Simulation summary

| compound | symmetry | case | theory | remark | result |
|---|---|---|---|---|---|
| Be2SbN3 | Cmc21 | - | PBEsol | - | formation energy per atom -0.49 eV per atom |
| (010)-oriented HfSiC2 surface | No. 26 | slab thickness = 18.6 Å | revTPSS | - | CBM depth below vacuum 3.30 eV |
| WMoS2Te2 | Pm | - | r²SCAN+rVV10 | doubtful: it includes the strain energy of another functional's geometry | formation energy per atom -0.54 eV per atom |
| SrCa3Rh | No. 2 | - | PBEsol | - | bulk modulus 22 GPa |
| (11-20)-oriented Bi2Sb2Te3 surface | No. 166 | slab thickness = 6.6 Å | PBEsol+D3(BJ) | doubtful: it includes the strain energy of another functional's geometry | specific surface energy 0.68 J/m2 |
| CuPtSb | Cmce | - | MACE-MPA-0 (machine-learned potential) | - | lowest optical phonon frequency at Γ (imaginary shown as negative) 41.51 cm-1 |
| (110)-oriented Ta3TiVC5 surface | No. 107 | slab thickness = 6.6 Å | PBEsol | - | work function φ 3.65 eV |
| Hf3VO8 | No. 12 | S(O) (site 3 of 3), on 1 of 32 sublattice sites | r²SCAN | - | lattice constant a 9.513 angstrom; lattice parameter b 6.345 angstrom; length of lattice vector c 4.801 angstrom; ⟨d⟩ from the doped site to its 3 NNs 2.442 angstrom; lattice volume change on a per-atom basis 1.802 % |
| UPS | No. 129 | N(S), on 1 of 8 sublattice sites | PBEsol | - | D(E) averaged from about 0.4 eV below to about 0.4 eV above EF 1.567 states/eV per atom; spin polarization around the Fermi energy 57.20 %; total spin magnetic moment of the cell 14.81 μ_B; maximum spin magnetic moment on a single atom 1.595 μ_B |
| Ge6STe5 | Pm | neutral Te vacancy (site 4 of 5), 24-atom cell, from the pure elements | LDA | doubtful: it includes the strain energy of another functional's geometry | energy of formation 1.96 eV |
| Ca2AsH | P4/nmm | (100) surface, 4.4 Å film | HSE06 | - | CBM depth below vacuum 1.35 eV |
| BeP2 | P41212 | (001) surface, 17.0 Å film | r²SCAN | - | CBM depth below vacuum 4.05 eV |
| Ba2CuBiO6 | No. 139 | V(O)^0 (site 1 of 2), 40-atom supercell | r²SCAN | - | total spin magnetic moment of the cell 0.065 μ_B; maximum spin magnetic moment on a single atom 0.009 μ_B |
| (100)-oriented PbSbO2I surface | No. 63 | slab thickness = 11.5 Å | LDA | - | CBM depth below vacuum 4.88 eV |
| CaAl4 | No. 139 | La(Ca), on 1 of 9 sublattice sites | AM05 | doubtful: it includes the strain energy of another functional's geometry | substitution energy -0.77 eV |
| CrAu5 | No. 65 | Fe(Cr), on 1 of 4 sublattice sites | LDA | - | D(E) averaged from about 0.4 eV below to about 0.4 eV above EF 0.510 states/eV per atom; total spin magnetic moment of the cell 1.175 μ_B; maximum spin magnetic moment on a single atom 3.637 μ_B |